At the DFT-LDA level, TaPbSe2 (P-6m2) (-3% uniaxial strain along [11-20], other dimensions held) shows an electronic density of states near the Fermi level (within about 0.2 eV) of 0.399 states/eV per atom, a mean magnitude of the group velocity on the Fermi surface of 5.034 10⁵ m/s and an applied uniaxial stress (σ > 0 for tension) of -4.872 GPa.
According to r2SCAN meta-GGA, ordered Mg0.4Zn0.6O (No. 8) (biaxially strained by -1.2% in the (001) plane) (remark: doubtful) has a hole eff. mass (directional harmonic avg.) of 0.851 m_0.
According to EAM (force field), Co2AgPd (P-6m2) has an atomic volume of 14 Å3/atom.
According to r2SCAN meta-GGA, ordered InTe0.5S0.5 (No. 69) has a unit-cell edge length a of 6.983 angstrom, a cell length b of 11.75 angstrom, a length of lattice vector c of 11.77 angstrom, a calculated density of 5.356 g/cm^3, an average distance from each atom to its closest neighbor of 2.829 angstrom and a shortest S nearest-neighbour distance of 2.505 angstrom.